DFT results

[r2SCAN on HSE06 geometries] HfO2 [Pca21], F on O's site next to Ti on Hf's site, charge 0, spin 1/2, on the O site with 3 Hf at a mean 2.10 Å, about C1 symmetry, nucleus: Hf with 7 O at 2.04 to 2.23 Å, 3.33 Å from the atom with the most spin (remark: hardly checked against measurements for such a metal; the electron may be partly the host's own; the isotropic part lacks core polarization): isotropic hyperfine coupling constant of ¹⁷⁷Hf = 11.1 MHz, ¹⁷⁷Hf anisotropic hyperfine parameter b (A∥ = a + 2b) = -0.25 MHz
[PBEsol on HSE06 geometries] HfSiO4 [I41/amd], La on Hf's site next to interstitial H, charge +2, spin 1, about C1 symmetry, nucleus: Hf with 8 O at 2.03 to 2.30 Å, 2.09 Å from the atom with the most spin (remark: the defect's images may have set the spin's place; the isotropic part lacks core polarization): isotropic hyperfine coupling constant of ¹⁷⁷Hf = -6.33 MHz, ¹⁷⁷Hf anisotropic hyperfine parameter b (A∥ = a + 2b) = -0.23 MHz
[r2SCAN on HSE06 geometries] HZO (HfZrO4) [Pc, monoclinic], scandium substitutional on hafnium paired with interstitial hydrogen (Sc_Hf–H_i), polar orthorhombic phase, Hf and Zr in alternate (001) planes, charge -1, spin 1/2, about C1 symmetry, nucleus: Hf with 7 O at 2.04 to 2.28 Å and 1 H at 2.42 Å, 3.36 Å from the atom with the most spin (remark: hardly checked against measurements for such a metal; this charge is never the stable one; the isotropic part lacks core polarization): isotropic hyperfine coupling constant of ¹⁷⁷Hf = -14.1 MHz, ¹⁷⁷Hf anisotropic hyperfine parameter b (A∥ = a + 2b) = 1.08 MHz